Calculated properties

compound, space group, functional, result
tetragonal B2 Nb3, P4/mbm, DFT-r2SCAN, width of the hyperbolic range of photon energy 0.00 eV; lightness L* 78.4; least plasma energy over polarisations 4.25 eV; ratio of the second-greatest to the greatest of the three principal plasma energies 0.78; transmittance of daylight through a film 200 nm thick 0.00 %; plasmonic quality −ε1/ε2 at 555 nm 0.00
hexagonal Pd1 Sm1 Zn1, P-62m, DFT-r2SCAN, width of the hyperbolic range of photon energy 0.00 eV; chroma C* 7; lightness L* 78; redness a* -2; yellowness b* 6; least plasma energy over polarisations 3.25 eV
hexagonal Sn3 Te3 Y10, P-62m, r2SCAN+rVV10, width of the hyperbolic range of photon energy 0.00 eV; chroma C* 2; lightness L* 72; redness a* 1; yellowness b* 2; least plasma energy over polarisations 1.93 eV
Nb5S2, I4/mmm, DFT-r2SCAN, width of the hyperbolic range of photon energy 0.00 eV; chroma C* 5; lightness L* 80; redness a* 0.00; yellowness b* 5; least plasma energy over polarisations 2.91 eV
Y5Ge3C, P63/mcm, DFT-r2SCAN, width of the hyperbolic range of photon energy 0.00 eV; chroma C* 7; lightness L* 72.2; redness a* -7; yellowness b* 3; least plasma energy over polarisations 1.09 eV
orthorhombic S4 Zr3, Cmmm, DFT-r2SCAN, width of the hyperbolic range of photon energy 0.00 eV; chroma C* 46; lightness L* 79; redness a* -1; yellowness b* 46; least plasma energy over polarisations 4.58 eV
orthorhombic B3 Mn1 V1, Cmcm, DFT-r2SCAN, width of the hyperbolic range of photon energy 0.00 eV; chroma C* 3; lightness L* 78; redness a* 1; yellowness b* 3; least plasma energy over polarisations 2.44 eV
cubic Ge1 Ta1, P213, DFT-r2SCAN, width of the hyperbolic range of photon energy 0.00 eV; chroma C* 4; lightness L* 75; redness a* -1; yellowness b* 4; least plasma energy over polarisations 4.35 eV
Ba2ZnIn3, Cm, r2SCAN+rVV10, width of the hyperbolic range of photon energy 0.00 eV; chroma C* 2; lightness L* 78.8; redness a* 1; yellowness b* -2; least plasma energy over polarisations 2.81 eV
tetragonal B2 Ge1 Mn5, I4/mcm, DFT-r2SCAN, width of the hyperbolic range of photon energy 0.00 eV; chroma C* 5; lightness L* 78; redness a* 0.00; yellowness b* 5; least plasma energy over polarisations 2.42 eV
orthorhombic Hf1 Ir2 Si1, Pnma, DFT-r2SCAN, width of the hyperbolic range of photon energy 0.00 eV; chroma C* 2; lightness L* 74.3; redness a* 2; yellowness b* -1; least plasma energy over polarisations 2.58 eV
Mg5Ga2, Ibam, DFT-r2SCAN, width of the hyperbolic range of photon energy 0.00 eV; chroma C* 2; lightness L* 90; redness a* 1; yellowness b* -1; least plasma energy over polarisations 4.99 eV